First-principles data

DFT-LDA gives BeZn2S2Te [Imm2] a theoretical band gap of 1.27 eV.